Calculated properties

Compound  Symmetry  System  Functional  Remark  Result
HfTi₂Zn₃  P-3m1, no. 164  -  r²SCAN  -  heat of formation -0.22 eV per atom
TiWAl  P6₃/mmc, no. 194  -  HSE  -  calculated E_gap 0.00 eV
Sr₄Sc₄In₃Ga  I4mm, no. 107  +1% uniaxial strain along [110]  PET-OMat-S (machine-learned potential)  without LO-TO splitting  highest optical phonon frequency at Γ 211 1/cm
YInSc₂B₂N₆  Cm, no. 8  -  PET-OMat-S (machine-learned potential)  without LO-TO splitting  highest optical phonon frequency at Γ 1343 1/cm
SrIn2Ag3  P6/mmm  -  TM  doubtful: it includes the strain energy of another functional's geometry  heat of formation -0.21 eV per atom
ZrSc₇Bi₄  I-42m, no. 121  -  WC  doubtful: it includes the strain energy of another functional's geometry  heat of formation -0.61 eV per atom
LiMgHgAs  F-43m  -  GGA-PBEsol  -  longitudinal sound velocity v_l (polycrystalline) 3.586 km/s; polycrystalline transverse sound velocity 1.936 km/s; Debye temperature from elastic constants 242.4 K
Au₂InSnSb₂  R3m, no. 160  -  OFR2  doubtful: it relaxed to a cell whose proportions differ from the given one's by over 8%  DOS near E_F (about ±0.2 eV) 0.405 states/eV per atom